Simulation summary

thortveitite-type Sc2Si2O7 / r²SCAN with the gap of HSE06, with independent particles / imaginary part of the film's refractive index at 193 nm 0.00 / film n at 193 nm 2.11
double perovskite CoCa2TeO6 / r²SCAN+U (remark: without scattering by spins) / a-axis lattice thermal conductivity κ_lat at 300 K (r2SCAN+U, phonon BTE) 4.95 W m-1 K-1 / κ_lat,b (300 K, BTE, r²SCAN+U) 4.81 W m-1 K-1 / c-axis lattice thermal conductivity at 300 K from the Boltzmann transport equation with r2SCAN+U 5.13 W m-1 K-1 / largest principal value of the r2SCAN+U BTE lattice thermal conductivity tensor at 300 K 5.64 W m-1 K-1 / κl,avg (300 K, isotopically pure, BTE, r²SCAN+U) 5.13 W m-1 K-1
orthorhombic MoYN3 [Pna2_1, No. 33] / r²SCAN+rVV10 / formation energy -1.1 eV/atom
Mn2Al [I4/mmm] / DFT (r2SCAN) / largest atom-resolved magnetic moment 3.12 μ_B / μ_0M_s 0.00 T / abs((N_↑ − N_↓)/(N_↑ + N_↓)) at EF 0.00 % / lowest energy among non-FM spin configurations, referenced to FM -41 meV per magnetic atom